Computed values

monoclinic Ni4Ti2ZrAs4 (Pm, monoclinic) / r²SCAN / resistivity–mean free path product along the worst axis 163 ×10⁻¹⁶ Ω m²
orthorhombic In2Ir2Mg (Immm, orthorhombic) / r²SCAN / resistivity–mean free path product along the worst axis 22.7 ×10⁻¹⁶ Ω m²
monoclinic Al11PdMg17 (Cm, monoclinic) / r²SCAN / resistivity–mean free path product along the worst axis 20.9 ×10⁻¹⁶ Ω m²
Ti4Ta2Ge5 (Ibam) / r²SCAN / resistivity–mean free path product along the worst axis 57.1 ×10⁻¹⁶ Ω m²